Calculated properties

## hexagonal MnYC2 (space group P6_3/mmc)
DFT (PBEsol) results
unit-cell parameter a: 3.357 angstrom
length of lattice vector c: 9.394 angstrom
crystallographic density D_x: 6.080 g cm⁻³
avg. NN distance r_NN: 1.876 angstrom
shortest interatomic contact: 1.453 angstrom

## Ca2BiTaO6 (space group R-3), neutral O interstitial, 30-atom cell
hybrid DFT (HSE06) results
remark: doubtful: the cells may differ in a second way, such as a distortion that only some of them made, so their differences needn't come from the stated change
calculated largest energy gap near the Fermi level: 3.913 eV
calculated energy gap between occupied and unoccupied states: 3.913 eV